Calculated properties

Rb2KNF6 [Fm-3m] by SCAN+rVV10 => average electron effective mass 1.93 m0
triclinic C$_6$H$_{12}$O$_2$ [P$\bar{1}$] by HSE06+D3(BJ) (remark: doubtful) => average electron effective mass 3.19 m0
tetragonal CuGa$_2$AsS$_2$ [I$\bar{4}$m2] by r²SCAN => average electron effective mass 0.10 m0
fergusonite YNbO4 [C2/c], +1.12% shear strain between [100] and [010] by PBEsol (remark: doubtful) => average electron effective mass 1.33 m0
ZrMoWO8 [Cm], +1.5% uniaxial strain along [010] by PBEsol => average electron effective mass 0.83 m0
monoclinic BaSrBi$_4$O$_{12}$ [C2/m] by PBEsol => average electron effective mass 0.41 m0
monoclinic Sn$_2$H$_2$Cl$_4$ [P2$_1$/c] by r²SCAN+D3(BJ) => average electron effective mass 1.68 m0
tetragonal Na$_2$InBO$_4$ [I$\bar{4}$] by TASK => average electron effective mass 0.53 m0
tetragonal lead molybdenum oxide [I4$_1$/amd] by r²SCAN => average electron effective mass 0.92 m0
wolframite-type indium orthovanadate [P2/c], under biaxial strain of -1% in the (100) plane by PBEsol => average electron effective mass 2.49 m0
rhombohedral HgPb$_4$Se$_5$ [R$\bar{3}$m] by r²SCAN (remark: doubtful) => average electron effective mass 0.25 m0
PbN3Br [P21/m] by r²SCAN => average electron effective mass 1.05 m0
monoclinic K$_2$AcBiTe$_4$ [P2/m] by LAK (remark: doubtful) => average electron effective mass 0.25 m0
rhombohedral LaZnPO [R$\bar{3}$m] by HSE06 => average electron effective mass 0.28 m0
beta-caesium lead bromide, uniaxially strained by -2% along [001] by HSE06 (remark: doubtful: the result may have an error that comes from the set-up or the analysis) => average electron effective mass 0.26 m0
tetragonal MgCu$_2$SiS$_4$ [I$\bar{4}$2m] by N12 => average electron effective mass 0.30 m0